Simulation summary

## Ca1 Ni7 O12(3 1 0) surface [#204]
DFT-r2SCAN results
surface formation energy: 1.55 J m-2

## InAl3Sb4 [P-43m]
r²SCAN+rVV10 results
E$_{form}$: -0.22 eV atom⁻¹

## scheelite-type hafnium germanate
DFT-r2SCAN results
elongation of the equilibrium crystal habit: 1
flatness of the minimum-surface-energy crystal shape: 1.29
surface area fraction of the dominant form on the equilibrium crystal shape: 22 %
weighted surface energy of the Wulff shape: 1.52 J m-2
E$_f$ of a 5 nm nanoparticle: -2.703 eV atom⁻¹
sphericity (Wulff construction): 0.942

## barium gallate [#14]
DFT-HSE06 results
computed bandgap: 5.03 eV